First-principles data

At the transition-state theory on r2SCAN+rVV10 level, the reaction Cl* + SiMe3* → SiMe3Cl (ligand's removal by a reducing agent's fragment; following SiMe3Cl → SiMe3* + Cl*; the grafted Si is bonded to one Ir of the surface) on clean Ir(111) (1.02 nm² cell) (remark: not checked against measurements) shows a common logarithm of the reaction rate constant over the barrier (s⁻¹) at T = 100 °C of -8.9, a common logarithm of the reaction rate constant over the barrier (s⁻¹) at T = 200 °C of -4.3, a common logarithm of the reaction rate constant over the barrier (s⁻¹) at T = 300 °C of -1.4 and a common logarithm of the reaction rate constant over the barrier (s⁻¹) at T = 400 °C of 0.7.